DFT results

crystal & space group & theory & remark & result \\
\hline
K2EuIO6 & Fm-3m & DFT-r2SCAN & the magnetic order is undecided & largest atomic magnetic moment 5.93 μB; μ_0M_s 0.48 T; energy of the lowest non-ferromagnetic order relative to the ferromagnetic state 1 meV per magnetic atom \\
GaMn$_{2}$VTi & I4mm, #107 & DFT-r2SCAN & - & K$_{0}$ 96 GPa \\
Cs$_{2}$IO$_{6}$ & Cmmm, #65 & DFT-r2SCAN & - & ΔE$_{f}$ -0.77 eV/atom \\
(C$_{2}$H$_{8}$N)$_{2}$(Br$_{2}$)Br$_{2}$ & C2/m, #12 & vdW-DF2 & - & crystallographic density D$_{x}$ 2.03 g/cm³ \\